* Fe3Co3Si2 in R3m, -0.5% biaxial strain in the (0001) plane: LDA volume 10.3 Å³ per atom
* ordered Al2S1.5Se1.5 in P2/m, monoclinic, uniaxial strain ε = +1.5% along [100]: PBEsol+D3(BJ) mean electron mass 0.28 electron masses
* Cd3HgZn2Se6 in P3m1, trigonal: Stillinger-Weber (force field) volume 26.0 Å³ per atom
* ScSbSe3 in Pnma, orthorhombic: PBEsol+D3(BJ)-ATM mean electron mass 0.33 electron masses
* 1T-HfSe2: HSE06 computed band gap 1.15 eV [experimental value: band gap 1.13 eV (CdI2 type, indirect, optical absorption)]
* Mg2GeSiO6 in Cc, monoclinic, applied [100]–[010] shear of +4.5%: RPBE hole mass (harmonic mean over directions) 3.917 m_e
* PtCoB2 in Pmn21: RPBE density of states within about 0.2 eV of the Fermi level 0.401 states/eV per atom
* CoNiB in Ima2, orthorhombic, +1.6% (001) biaxial strain: PBEsol longest distance from Co to its first shell of neighbours 2.720 Å, strain normal to the (001) plane -1.435 %
* ZrSi3O8 in P3m1, trigonal: AM05 energy of formation -2.80 eV per atom
* Ge2C3 in R3m, rhombohedral, under 6 GPa: rVV10 lattice constant a 2.882 Å, lattice constant c 45.87 Å, density 5.476 g/cm³, mean distance to the nearest neighbour 1.790 Å, shortest distance from Ge to its first shell of neighbours 1.858 Å, longest distance from Ge to its first shell of neighbours 2.523 Å
* TiRuIrAl in P4mm, tetragonal, uniaxial strain ε = +2% along [110]: HSE06 computed band gap 0.00 eV
* HfWC in Pnma: MACE-MPA-0 (machine-learned potential) bulk modulus 221 GPa